Task: estimate the PBE result for Ta [Im-3m].
Answer: bulk modulus 197 GPa
As measured, it has a bulk modulus of 190 GPa (298 K).

Task: estimate the PBEsol result for the hafnium scandium boride HfSc3B8 [P6/mmm].
Answer: bulk modulus 217 GPa